Computed values

Q: What does PBEsol give for tetragonal La₂RuAlO₆ (P4/mmm) (at 3 GPa)?
A: The average volume per atom is 11 Å3/atom.

Q: What does r2SCAN give for Hf3ZrO8 (P-42m)?
A: The average volume per atom is 11 Å3/atom.

Task: estimate the MACE-MPA-0 (machine-learned potential) result for antiperovskite Sr₃SnO (Pm-3m).
Answer: average volume per atom 27 Å3/atom

Q: What does MEAM (force field) give for orthorhombic MnFe₂Ni₉ (Cmmm) (-1.5% biaxial strain in the (001) plane)?
A: The average volume per atom is 11 Å3/atom.

Task: estimate the PBE result for cubic FeCoZnSi (F-43m) (at 9 GPa).
Answer: average volume per atom 11 Å3/atom

Q: What does PET-MAD-S 1.6 (machine-learned potential) give for rhombohedral Al₂S₃ (dialuminum trisulfide) (R-3c)?
A: The average volume per atom is 17 Å3/atom.

Task: estimate the rev-vdW-DF2 result for WNiAl3 (I4mm) (at 7.5 GPa).
Answer: average volume per atom 13 Å3/atom

Q: What does PET-MAD-S 1.6 (machine-learned potential) give for orthorhombic LaGaTe₂H₂ (Pmm2)?
A: The average volume per atom is 22 Å3/atom.

Q: What does PBE give for tetragonal Ti₃VO₈ (P-4m2) (+1.5% uniaxial strain along [001])?
A: The average volume per atom is 12 Å3/atom.

Q: What does MACE-MPA-0 (machine-learned potential) give for trigonal ZrAlN (P31m)?
A: The average volume per atom is 13 Å3/atom.

Task: estimate the rev-vdW-DF2 result for Ge2NbSbTe5 (P3m1).
Answer: average volume per atom 28 Å3/atom

Q: What does r2SCAN give for Nb4AlCN4 (R3m) (at 7.5 GPa)?
A: The average volume per atom is 10 Å3/atom.